Computed values

## orthorhombic MoZrO$_4$ [Cmmm]
LDA results
near-Fermi-level density of states (DOS, window half-width ≈ 0.4 eV): 0.425 states/eV per atom
spin polarization near the Fermi level: 68.48 %
largest on-site spin moment: 1.538 Bohr magnetons